DFT results

With DFT (r2SCAN), we obtain for Cs1 Cu1 F4 [P4/mbm, tetragonal] a magnetic moment of 0.00 Bohr magnetons per atom.

With DFT (r2SCAN), we obtain for Cd2 N9 O3 Re6 [R3, rhombohedral] a magnetic moment of 0.00 Bohr magnetons per atom.

Calculations on Sn4 Ti3 Zr2 [P63/mcm, hexagonal] with DFT (PBE) yield a magnetic moment of 0.00 Bohr magnetons per atom.

With DFT (r2SCAN), we obtain for Li3Sc2Nb2C3 [P-3m1] a magnetic moment of 0.08 Bohr magnetons per atom.